Computed values

Calculations on H-passivated 4H-SiC(0001), one H per surface Si, after H→Br exchange of 3.1 atoms per nm² (cell area 0.98 nm²) with r²SCAN+rVV10 (remark: from a provisional projection; on the hexagonally stacked one of this polytype's two terraces) yield a pre-modification mean ICOHP of the back bonds to C that survive, at surface Si that becomes bonded to 1 added Br of -7.02 eV and an average Si-C back-bond ICOHP after surface modification (unbroken bonds, surface Si with 1 added Br) of -7.17 eV. With rev-vdW-DF2, we obtain for O3 adsorbed on Ru(10-15) precovered with 5.9 C2H5 per nm² (1.35 nm² cell) (remark: includes a transfer of charge that depends on the cell, and is probably overstated; an adsorbed state may be short-lived; only a state on top of the layer, and a chemisorbed one may have been missed; it may split as it lands; the layer has a lower arrangement that the search missed; the search may have missed a lower arrangement of the layer) a total net Bader charge summed over the adsorbate atoms of -0.55 e, a ΔΦ (after minus before adsorption) of 0.90 eV and a maximum harmonic vibrational wavenumber of the adsorbate of 1011 cm^-1. With rev-vdW-DF2, we obtain for MoOBr adsorbed on Si-terminated Mo₃Si(110) precovered with 8.9 O per nm² (A = 1.35 nm²) (remark: the surface itself rearranges; the layer has a lower arrangement that the search missed) a shortest interfacial Mo–Si bond, adsorbate Mo to surface Si of 2.39 Å, a shortest bond from adsorbate Mo to surface Mo of 2.74 Å, a shortest interfacial O–Si bond, adsorbate O to surface Si of 1.66 Å, a molybdenum–bromine bond length in the adsorbate of 2.42 Å and a molybdenum–oxygen bond length in the adsorbate of 1.92 Å. Calculations on the band of the symmetric N-H stretch of NH2 bonded to two Hf (3 modes per cell) at the reacting site before the step N-H* + HfCl4 → N-HfCl3* + HCl on aminated monoclinic HfO₂(001) covered with bridging NH₂ (3.8 per nm²) and bridging OH (3.8 per nm²) (simulation cell of 1.1 nm²) with rev-vdW-DF2 (remark: such values missed their lab check in r2SCAN+rVV10) yield an ω_harm (intensity-weighted mean) of 3377 cm^-1. With r²SCAN+rVV10//rev-vdW-DF2, we obtain for the reaction AlHCl* → AlH* + Cl* on Al-terminated Ni2Al3(10-11) (remark: the same calculation in rev-vdW-DF2 missed its lab check) a barrier height from the adsorbed reactant to the transition state of 0.28 eV. Calculations on an ordered monolayer of the thiol C6H5F9S (R-SH → RS* + ½ H2, R = 1H,1H,2H,2H-perfluorohexyl) on Cu(100) (clean surface) (2.25 × 10¹⁴ molecules/cm², 1 per cell) with rev-vdW-DF2 (remark: without the metal adatoms that real thiolates bind) yield a N_gauche in the tails of 0 per cell, a ⟨N_bonds⟩ (molecule–surface) of 4 per molecule and a mean S_ads–Cu_surf bond length of 2.33 Å. Calculations on a substitutional O impurity in diamond cubic elemental silicon (Fd3̄m) (overall spin moment 1 μB when the defect charge is +1, 0 μB when it is 0) with r2SCAN meta-GGA (remark: it has rearranged away from the named sites; a lower electronic state was found; one charge would lose its carrier to a band; from an extrapolated curve; such values missed their lab check) yield a ΔE_rel at q = +1, initial geometry q = 0 of 0.37 eV and a Huang–Rhys factor S for relaxation in charge state +1 from the geometry of charge state 0 of 24. With r²SCAN+rVV10, we obtain for the reaction Si-Si + H2 → Si-H + H-Si of one molecule with one Si-Si bond in Si-rich hydrogenated amorphous silicon nitride (a-SiN:H, 13 at.% H, Si₅₂N₅₆H₁₆ supercell) (at one 2.6 Å bond picked for a low transition state, with the attacked Si bonded to 2 N and 2 Si, and the leaving Si to 1 N and 3 Si at angles of 109°, 112° and 126° to the bond, before the molecule comes) (remark: the glass is a bond-switching model) a q_Bader(attacked Si) of 1.58 e and a net Bader charge on the departing Si of 0.91 e. Calculations on a surface Si atom (bonded to O and 2 C, and to N of the adsorbate; 1.5 Å below the adsorbate-free surface's top heavy atom) beside reacted NH (turned into CH4N (with CH3 from the slab, on Si)) on trimethylsilylated α-cristobalite SiO₂(101) (2.4 OSiMe3/nm², 2.4 OH/nm²) (coverage 0.61 × 10¹⁴ cm⁻²) with r²SCAN ΔSCF on r²SCAN+rVV10 geometries (remark: its lab check passed, but had no case like this; one of several forms of this termination; other products may be lower) yield a Si 2p3/2 binding energy (referenced to the vacuum level of the adsorbate-free surface, calibrated to one measured line) of 106.27 eV, a silicon 2p3/2 core-electron binding energy shift (ΔCEBE) from the same level in the substrate of -1.57 eV, an initial-state part of BE(Si 2p3/2) − BE(substrate Si 2p3/2) of -1.32 eV and a Si 2p3/2 final-state shift vs. the substrate line of -0.25 eV. Calculations on Be on Ga's site next to Mn on Ga's site in wurtzite GaN (P63mc) (in its lowest form at each charge) with HSE06 hybrid DFT (remark: not checked against measurements) yield a V_rel (q = 0) of -7.6 Å^3, a formation energy sensitivity to equibiaxial tensile strain in the (001) plane for the defect with charge 0, ∂E_form/∂ε of 132 meV/%, a dE_f/dε for uniaxial stress ∥ [100] (ε > 0 in tension, q = 0, min. over orientations) of 1 meV/% and a highest slope of formation energy vs. tensile strain among defect orientations, uniaxial stress along [100], charge 0 of 67 meV/%. With HSE06 hybrid DFT, we obtain for vanadium (V, which isn't a vacancy) on Ti's site in tetragonal SrTiO3 (I4/mcm) (charge 0, spin 1/2, about C1 symmetry) (remark: some of the distortion may be the host's own) an integrated spin density summed over all O sites of 0.03 electrons, an integrated spin density summed over all Sr sites of 0.00 electrons, an integrated spin density summed over all Ti sites of 0.03 electrons and an integrated spin density summed over all V sites of 0.94 electrons. Calculations on a C atom (bonded to 3 H and Al; one of 2 alike) of intact adsorbed AlMe2Cl on TiO₂(001) (anatase, hydroxylated, terminal OH at 4.7 nm⁻²) (coverage 0.78 × 10¹⁴ cm⁻²) with r²SCAN on r²SCAN+rVV10 geometries (remark: the real surface's full reconstruction is left out; at best metastable, as a reacted form is lower) yield a Q_Bader of C (ground state) of -0.67 e, a net Bader charge of the core-ionized carbon atom, core-hole charge included of -1.38 e, a number of electrons gained by the adsorbate on core-hole formation from Bader analysis, which overestimates the charge transfer of 0.08 and a difference between the highest and lowest initial-state C 1s shifts of like atoms of 0.11 eV. Calculations on aqueous-phase rupture of the Si–O linkage by H2O in hafnium silicate modeled as the cluster SiF₃-OHf(OH)₃ (associative route in pure H₂O, 3 explicit waters in addition to the reactants) with PBE0-D3(BJ)/SMD//B3LYP-D4 (remark: this method missed its lab check; in ωB97M-V/SMD it lies below a neighboring minimum, so is no barrier from that side; includes the metal's uptake of water; the metal may hold too few waters; forms with a further bridge, which can be much lower, were left out) yield a ΔG(TS4) vs. separated reactants (H transfer, 25 °C) of -12.7 kJ/mol. With HISS, we obtain for substitutional P on the Si site with added H near the SiO₂/Si(001) interface (2.7 Å from interface 1 on the Si side) (remark: one site in one model; a metastable level in HSE06; includes a wider rearrangement of the stack; its depth differs with its charge; the same calculation in HSE06 missed its lab check) an E(+2/+1) − E_V, with E_V of Si of 0.44 eV. Calculations on the reaction Ir(MeCp)* + O* → Ir(cyclo[C(CH2)CHCHCHCH])* + OH* on Ir(100) with optB88-vdW//rev-vdW-DF2 (remark: this method puts whole depositions too far uphill; an adsorbate's ring lies on the surface, and has nearly left its metal) yield a ΔE of reaction with adsorbates at infinite separation of -0.42 eV. With optB88-vdW on rev-vdW-DF2 geometries, we obtain for an ordered monolayer of the carboxylic acid C5H10O2 (R-COOH → RCOO* + H*, R = butyl, H* on a surface anion) on clean rutile GeO₂ (110) surface (3.74 × 10¹⁴ molecules/cm², 2 per cell) (remark: not checked against measurements; sensitive to the slab's thickness) an energy change per molecule on reaction of the gas with the uncoated surface (negative if energy is released) of -2.41 eV.